CsAuS2 (Cmcm); PBEsol; hole mass (harmonic mean over directions): 1.016 m_e
Rb2 S4 Sr1 Zn2 (C2/m); PBEsol (remark: doubtful); hole mass (harmonic mean over directions): 0.943 m_e
Ba1 Cd1 H1 N1 (P6<sub>3</sub>mc); r2SCAN; hole mass (harmonic mean over directions): 1.203 m_e; median energy of the optical transitions: 4.511 eV
ordered Ga<sub>0.4</sub>Sc<sub>0.6</sub>N (C2/m), biaxially strained by +3% in the (010) plane; r2SCAN; hole mass (harmonic mean over directions): 0.494 m_e; energy relative to the unstrained cell: 22.07 meV/atom; mean in-plane stress, positive in tension: 10.34 GPa
Al6 As7 B1 (R3m), biaxially strained by +0.75% in the (0001) plane; PBEsol (remark: doubtful: the gap is so narrow that the bands may be inverted); hole mass (harmonic mean over directions): 0.164 m_e
Br3 Cl4 Cs4 I1 Pb2 (Amm2); vdW-DF-C09; hole mass (harmonic mean over directions): 0.441 m_e
ordered Cd<sub>0.8</sub>Zn<sub>0.2</sub>S (R3m), biaxially strained by +1.6% in the (0001) plane; PBEsol; hole mass (harmonic mean over directions): 0.300 m_e; energy relative to the unstrained cell: 3.381 meV/atom; mean in-plane stress, positive in tension: 1.602 GPa
Au1 F6 Ga1 Na2 (C2/m); GLLB-SC (remark: doubtful); hole mass (harmonic mean over directions): 6.666 m_e
Al3 Ga1 P3 Sb1 (R3m); PBEsol; hole mass (harmonic mean over directions): 0.254 m_e; shear modulus (Hill average): 41.21 GPa; Young's modulus (Hill average): 104.6 GPa; elastic constant C11: 137.2 GPa; elastic constant C12: 47.60 GPa
C1 F1 I3 (Pnma); r2SCAN+D3(BJ) (remark: doubtful); hole mass (harmonic mean over directions): 1.407 m_e
orthorhombic zinc germanium nitride, under uniaxial strain of +2.25% in the [100] direction, other dimensions fixed; mBJ; hole mass (harmonic mean over directions): 0.629 m_e
Ag6 P1 Sb1 Se6 (R3); r2SCAN; hole mass (harmonic mean over directions): 0.569 m_e